Computed values

## WAl3 (Pmm2, No. 25), point defect V_Al^{0} (site 3 of 3), supercell of 32 atoms
DFT (r2SCAN) results
average outward relaxation of the first-neighbor shell around the defect: -0.048 Å
maximum host-atom displacement: 0.154 Å

## Cd4Hg6Se4Te5S (Pm, No. 6)
Stillinger-Weber (force field) results
bulk elastic modulus: 47 GPa

## CuAl5 (P-3m1, No. 164), point defect Au_Cu, 1 of 4 replaced
SCAN results
D(E) averaged from about 0.4 eV below to about 0.4 eV above EF: 0.385 states/eV per atom

## Ca4Zr3TaN8 (R-3m, No. 166), point defect Hf_Zr, 1 of 6 replaced
DFT (r2SCAN) results
D(E) averaged from about 0.4 eV below to about 0.4 eV above EF: 0.129 states/eV per atom

## ZrNi3S3 (R-3, No. 148), point defect Al_Ni, 1 of 12 replaced
DFT (r2SCAN) results
remark: doubtful: it includes the strain energy of another functional's geometry
substitution energy: -0.01 eV

## Ni6BSi2 (P31m, No. 157), point defect V_Ni^{0} (12-fold site), 27-atom supercell, referenced to the pure elements
DFT (r2SCAN) results
formation enthalpy: 1.51 eV

## Pd8TeSe (C2, No. 5)
PET-OMAD-S (machine-learned potential) results
formation energy per atom: -0.15 eV per atom

## Pt7Pd (Fm-3m, No. 225), point defect Ag_Pt (next to 12 Pt), 1 of 28 replaced
MS-B86bl results
remark: doubtful: it includes the strain energy of another functional's geometry
substitution energy: 0.45 eV